Calculated properties

Q: What does LDA give for a chromium substitutional on rhenium (Cr_Re) in Re2B in I4/mcm (1 in 16)?
A: The substitutional energy is -0.65 eV.

Q: What does GGA-PBE give for a carbon substitutional on nitrogen (C_N) (site 4 of 8) in GeSi2N4 in Pm (1 in 16)?
A: The substitutional energy is 3.05 eV.

Q: What does GGA-PBE give for a bismuth substitutional on molybdenum (Bi_Mo) in a sheet of ordered W0.5Mo0.5Te2 (1 in 6)?
A: The substitutional energy is 2.61 eV.

Task: estimate the r²SCAN result for an arsenic substitutional on germanium (As_Ge) (next to 3 Ge and 1 Si) in Ge7Si5 in P1 (1 in 21).
Answer: substitutional energy 0.71 eV

Task: estimate the PET-OMat-S (machine-learned potential) result for a lead substitutional on antimony (Pb_Sb) in LaSbTe in P4/nmm (1 in 8).
Answer: substitutional energy 0.55 eV

Task: estimate the r²SCAN result for a palladium substitutional on nickel (Pd_Ni) (site 2 of 3) in FeNiB in Amm2 (1 in 8) (remark: doubtful: it includes the strain energy of another functional's geometry).
Answer: substitutional energy 0.84 eV

Task: estimate the MACE-MPA-0 (machine-learned potential) result for a nitrogen substitutional on oxygen (N_O) (site 2 of 2) in lithium peroxide in P-62m (1 in 18).
Answer: substitutional energy 2.92 eV

Q: What does PET-OMat-S+D3(BJ) (machine-learned potential) give for N substituting for C (site 3 of 3) in SnSi4C5 in I-4m2 (1 in 25)?
A: The substitutional energy is -1.41 eV.

Task: estimate the rev-vdW-DF2 result for a manganese substitutional on ruthenium (Mn_Ru) in LaRu2Al2B in P4/mmm (1 in 8) (remark: doubtful: it includes the strain energy of another functional's geometry).
Answer: substitutional energy 0.93 eV

Q: What does r²SCAN give for a sulfur substitutional on chlorine (S_Cl) in silver chloride in R-3m (under +2.4% of biaxial strain in the (111) plane, 1 in 16) (remark: doubtful: it includes the strain energy of another functional's geometry)?
A: The substitutional energy is 1.65 eV.

Q: What does GGA-PBE give for a copper substitutional on nickel (Cu_Ni) in Pt2PdNiSi4 in Pm (1 in 4)?
A: The substitutional energy is 1.14 eV.

Q: What does GGA-PBEsol give for a sulfur substitutional on bromine (S_Br) in Sr2BN2Br in R-3m (1 in 4)?
A: The substitutional energy is 2.15 eV.

Q: What does MACE-MPA-0 (machine-learned potential) give for Mg substituting for Al in AlBN2 in P3m1 (1 in 9)?
A: The substitutional energy is 1.71 eV.

Task: estimate the r²SCAN result for a bismuth substitutional on silicon (Bi_Si) (site 2 of 2) in ordered Ge0.25Si0.75O2 in P2/m (1 in 12).
Answer: substitutional energy 9.34 eV

Q: What does MACE-MPA-0 (machine-learned potential) give for a K atom occupying a Rb lattice site in Cd1 N2 Rb1 Sc1 in Pmm2 (1 in 6)?
A: The substitutional energy is -0.06 eV.

Q: What does PBE+D3(BJ) give for an arsenic substitutional on sulfur (As_S) in ordered NbS0.5Se1.5 in P3m1 (1 in 4)?
A: The substitutional energy is 1.93 eV.

Q: What does MS2 give for a bismuth substitutional on silicon (Bi_Si) in nickel orthosilicate spinel (1 in 4) (remark: doubtful: it includes the strain energy of another functional's geometry)?
A: The substitutional energy is 6.23 eV.

Q: What does PBEsol+D3(BJ) give for a sulfur substitutional on chlorine (S_Cl) in lithium chloride in Immm (under +1.5% of biaxial strain in the (110) plane, 1 in 27)?
A: The substitutional energy is 3.26 eV.

Q: What does GGA-PBEsol give for a tin substitutional on gallium (Sn_Ga) (site 3 of 6) in Ga3AsSb2 in Pm (1 in 12) (remark: doubtful)?
A: The substitutional energy is 0.73 eV.

Q: What does GGA-PBE give for Bi substituting for Si (site 1 of 2) in BaSrSi4 in P-3m1 (1 in 16)?
A: The substitutional energy is 0.74 eV.

Q: What does r2SCAN+D3(BJ) give for a lead substitutional on silver (Pb_Ag) in silver tetrafluoroaurate in Fmmm (1 in 4) (remark: doubtful: it includes the strain energy of another functional's geometry)?
A: The substitutional energy is -2.78 eV.

Q: What does PET-OMat-S (machine-learned potential) give for Ga substituting for Zn (site 3 of 3) in CdZn3Se2Te2 in Pm (1 in 12)?
A: The substitutional energy is 0.69 eV.

Task: estimate the MACE-MPA-0 (machine-learned potential) result for a thallium substitutional on cadmium (Tl_Cd) in Lu2CdS4 in I41/amd (1 in 4).
Answer: substitutional energy 0.96 eV

Q: What does vdW-DF2 give for a chlorine substitutional on sulfur (Cl_S) (next to 3 Mo) in MoVS4 in P-6m2 (1 in 16) (remark: doubtful: it includes the strain energy of another functional's geometry)?
A: The substitutional energy is 0.87 eV.

Q: What does PET-OMat-S+D3(BJ) (machine-learned potential) give for a mercury substitutional on zinc (Hg_Zn) in zinc blende ZnO (1 in 16)?
A: The substitutional energy is 2.72 eV.

Q: What does GGA-PBEsol give for a barium substitutional on rubidium (Ba_Rb) in RbMo3Te3 in P63/m (1 in 4)?
A: The substitutional energy is -0.82 eV.

Q: What does LDA give for a bismuth substitutional on tin (Bi_Sn) in Mg2SnSe3 in Immm (1 in 5) (remark: doubtful: it includes the strain energy of another functional's geometry)?
A: The substitutional energy is 1.32 eV.

Q: What does LAK give for a zinc substitutional on gallium (Zn_Ga) (site 1 of 2) in ordered Ga0.4Al0.6As0.8Sb0.2 in Cm (1 in 6) (remark: doubtful: it includes the strain energy of another functional's geometry)?
A: The substitutional energy is 0.66 eV.

Q: What does GGA-PBE give for an oxygen substitutional on carbon (O_C) in cubic zirconium carbide (1 in 16)?
A: The substitutional energy is -4.32 eV.

Task: estimate the PET-OMat-S (machine-learned potential) result for a tin substitutional on indium (Sn_In) in LiInTi2O6 in R3 (1 in 4).
Answer: substitutional energy 0.42 eV

Task: estimate the MACE-MPA-0+D3(BJ) (machine-learned potential) result for N substituting for O (next to 1 Cd and 3 Mg) in MgCdZnO3 in P1 (1 in 12).
Answer: substitutional energy 5.20 eV

Task: estimate the r2SCAN+D3(BJ) result for a chlorine substitutional on sulfur (Cl_S) in TaMoS2Se2 in P-6m2 (1 in 8).
Answer: substitutional energy -0.64 eV